First-principles data

- the reaction Ir(EtCp)(chd)* → Ir(cyclo[CH2CHCHCHCHCH])(EtCp)* + H* on Ir(211) precovered with 1.6 (EtCp) per nm², 1.82 nm² cell, chd: 1,3-cyclohexadiene: r²SCAN+rVV10//rev-vdW-DF2 (remark: the same calculation in rev-vdW-DF2 missed its lab check on clean surfaces' barriers; an adsorbate's ring lies on the surface, and has nearly left its metal) activation barrier from the adsorbed reactant 0.35 eV
- reaction Rh(hfac)(CO)2* → Rh(CO)2* + hfac* on Rh(111) precovered with 4.5 C2H5 per nm², 1.57 nm² cell, hfac: hexafluoroacetylacetonate: r²SCAN+rVV10//rev-vdW-DF2 (remark: the same calculation in rev-vdW-DF2 missed its lab check on clean surfaces' barriers; the slab's lower magnetic state isn't used) activation barrier from the adsorbed reactant 1.77 eV, energy of the transition state relative to the gas-phase reactant -1.18 eV, energy of the transition state less that on the clean surface, both relative to the gas 2.19 eV
- reaction Ru(acac)3* → Ru(CH₃C(O)CHC(CH₂)O)(acac)2* + H* on Ru(101̄5) predosed with 5.9 Si per nm², 1.69 nm² cell, acac: acetylacetonate: r²SCAN+rVV10//rev-vdW-DF2 (remark: the same calculation in rev-vdW-DF2 missed its lab check on clean surfaces' barriers) activation barrier from the adsorbed reactant 0.30 eV, energy of the transition state relative to the gas-phase reactant -1.95 eV
- decomposition of surface-bound MoO₂Br₂ to surface-bound MoO₂Br and Br on Mo(110) with 3.6 coadsorbed C₂H₅ per nm², 1.12 nm² cell: rev-vdW-DF2 (remark: this method missed its lab check on clean surfaces' barriers; the layer rearranges into a higher form than its reference, and a lower one may exist; the saddle has no imaginary mode on a rigid slab) activation barrier from the adsorbed reactant 0.42 eV